Calculated properties

HSE06 run on monoclinic MgCdGe2Bi2As2 in C2, monoclinic (remark: doubtful: it includes the strain energy of another functional's geometry) finished: mixing energy relative to MgCdGe2As4 and MgCdGe2Bi4 in the I-4 structure = 36.10 meV/atom